According to rev-vdW-DF2, (CH3)3CN adsorbed on Si-terminated TaSi2(10-12) has a net Bader charge on the adsorbate of -1.30 e, a work function change on adsorption (one adsorbate per 1.53 nm²) of -0.44 eV and a highest harmonic wavenumber of the adsorbate of 3016 cm-1.
According to DFT (r2SCAN), the nitrogen–vacancy complex (NO–VO) in baddeleyite (ZrO₂) (charge state +1, at two O sites coordinated by 3 Zr at 2.05–2.16 Å and 4 Zr at 2.15–2.27 Å, respectively) (remark: such values missed their lab check) has an initial-state O 1s binding-energy shift from the perfect crystal (one atom 3.3 Å from the defect's centre) of 0.24 eV, an initial-state O 1s binding-energy shift from the perfect crystal (one atom 3.4 Å from the defect's centre) of 0.29 eV, an initial-state O 1s binding-energy shift from the perfect crystal (one atom 3.9 Å from the defect's centre) of 0.43 eV, an initial-state O 1s binding-energy shift from the perfect crystal (one atom 4.0 Å from the defect's centre) of 0.30 eV, an initial-state O 1s binding-energy shift from the perfect crystal (one atom 5.0 Å from the defect's centre) of 0.50 eV and an initial-state O 1s binding-energy shift from the perfect crystal (one atom 5.2 Å from the defect's centre) of 0.36 eV.
At the B2GP-PLYP-D3(BJ)//ωB97X-D3(BJ) level, gaseous W(CO)4(NCMe) (name: (acetonitrile)tetracarbonyltungsten) (remark: not checked against measurements) shows a vertical ionization energy of 7.43 eV, an adiabatic ionization energy of 7.30 eV, a vertical electron affinity of 1.07 eV, an adiabatic electron affinity of 1.25 eV and an anion vertical detachment energy of 1.42 eV.
According to r2SCAN molecular dynamics, the recoil ejection of F from the surface of Si0.5Ge0.5(100)-(2×1), with one H on each dimer atom, then modified (H replaced by F: 0.8 per nm²) (primary knock-on atom F, 0.06 Å deeper than the outermost atom, 1 F–Si bond to the slab, directed along the normal toward vacuum, 1.22 nm² cell, 0 K) (remark: not checked against measurements) has a threshold recoil energy of 6.65 eV and a ratio of the threshold recoil energy to the frozen-atom removal energy of 1.14.
At the r2SCAN+rVV10//rev-vdW-DF2 level, the step Si₂H₆* + Cl* → SiH₃SiH₂* + HCl* on Rh(111) with a preadsorbed Cl coverage of 4.0 nm⁻² (periodic surface cell of 1.01 square nanometres) (remark: not checked against measurements; it may split as it lands; an adsorbed state may be short-lived; a bond is so stretched that an adsorbate may be little more than its pieces; the slab's lower magnetic state isn't used) shows a reaction energy (each species adsorbed separately) of -2.64 eV.
According to r2SCAN-D4//ωB97X-D3(BJ), the gas-phase dissociative electron attachment e⁻ + SiCl2(SMe2) → SiCl(SMe2) + Cl⁻ (remark: not checked against measurements) has a thermochemical threshold energy at 0 K of 0.62 eV.
At the DFT (r2SCAN) level, a carbon-for-aluminum substitution (CAl) in sapphire (Al₂O₃) (charge +3, C1 but nearly C3 symmetry, atom: the defect's C, with 3 O as neighbours) shows a single-atom (Einstein) wavenumber (stiffest axis, with all other atoms held) of 1233 cm-1, a single-atom (Einstein) wavenumber (middle axis, with all other atoms held) of 1215 cm-1 and a single-atom (Einstein) wavenumber (softest axis, with all other atoms held) of 734 cm-1.
According to BEEF-vdW on rescaled rev-vdW-DF2 geometries, subsurface C migration toward the (0001) surface of Ru (1.7 C atoms/nm², from the lowest-energy site at a depth of 2.15–4.3 Å to the lowest-energy site within 2.15 Å below the surface) has an overall barrier (without zero-point energy) of 1.85 eV.